DFT results

Compound & Theory & Result \\
\hline
I4/mmm Ba2ZrO4(110) on Cmc21 Si2N2O(110) & r2SCAN+rVV10 & interfacial work of separation 1.89 J m-2; minimum interfacial distance 1.62 angstrom; interface dipole potential step ΔV -1.07 eV \\
monoclinic ZrSe$_3$(001) on cubic Si(110) & r2SCAN+rVV10 & interfacial work of separation 0.797 J m-2; minimum interfacial distance 2.44 angstrom; interface dipole potential step ΔV 0.0777 eV \\
orthorhombic W$_2$C(101) on triclinic Fe$_3$Al$_2$Si$_3$(001) & r2SCAN+rVV10 & minimum interfacial distance 2.14 angstrom; interface dipole potential step ΔV -0.299 eV \\
cubic AuZn(111) on rhombohedral Bi$_2$Te$_3$(0001) & r2SCAN+rVV10 & minimum interfacial distance 2.74 angstrom; interface dipole potential step ΔV 0.312 eV \\